Y4Ir7Si6 [Im-3m] by r²SCAN => reflectivity at 450 nm 51 %, reflectivity at 550 nm 49 %, reflectivity at 633 nm 44 %, reflectivity at 650 nm 44 %